According to r²SCAN+rVV10, iron replacing titanium (site 1 of 4) in Hf2Ti4C3N3 [Cm] (x_Fe = 25%) has a near-Fermi-level density of states (DOS, window half-width ≈ 0.4 eV) of 0.291 states/eV per atom. At the DFT (PBE) level, arsenic replacing silicon in LaMn2Si2 [I4/mmm] (sublattice concentration 1/10) shows a near-Fermi-level density of states (DOS, window half-width ≈ 0.4 eV) of 0.668 states/eV per atom, an electron spin polarization in an energy window around EF of -20.76 %, a total spin moment ms of the cell of 17.89 Bohr magnetons and a maximum spin magnetic moment on a single atom of 1.867 Bohr magnetons. At the DFT (PBE) level, a neutral potassium antisite on the indium site in KIn2Ga2 [I4/mmm] (25-atom host supercell) shows a near-Fermi-level density of states (DOS, window half-width ≈ 0.4 eV) of 0.330 states/eV per atom. According to WC, a neutral cobalt-site vacancy (site 2 of 2) in Co3NiSi8 [Pmmm] (24-atom host supercell) has a near-Fermi-level density of states (DOS, window half-width ≈ 0.4 eV) of 0.264 states/eV per atom. At the DFT (PBE) level, chlorine replacing sulfur (site 2 of 3) in NbWS3Te [P3m1] (sublattice concentration 1/12) (remark: doubtful) shows a near-Fermi-level density of states (DOS, window half-width ≈ 0.4 eV) of 0.398 states/eV per atom. According to r²SCAN+rVV10, ordered PdTeSe0.5S0.5 [Pm] has a near-Fermi-level density of states (DOS, window half-width ≈ 0.4 eV) of 0.392 states/eV per atom. According to rSCAN, ordered GaAs0.5Sb0.5 [P3m1] has a near-Fermi-level density of states (DOS, window half-width ≈ 0.4 eV) of 0.035 states/eV per atom. According to DFT (PBE), chlorine replacing oxygen in cubic rhenium trioxide [Pm-3m] (sublattice concentration 1/24) (remark: doubtful) has a near-Fermi-level density of states (DOS, window half-width ≈ 0.4 eV) of 0.286 states/eV per atom.